crystal & space group & functional & density [g cm⁻³] & average nearest-neighbor distance [Å] & unit-cell parameter a [Å] & b lattice parameter [Å] & lattice parameter c [Å] & average nearest-neighbor distance at the 9-coordinate Au site [Å] \\
\hline
orthorhombic Al$_{3}$NiAu$_{2}$Ti$_{2}$Hf & Amm2 & DFT-r2SCAN & 9.122 & 2.549 & 3.884 & 11.53 & 6.565 & 2.730 \\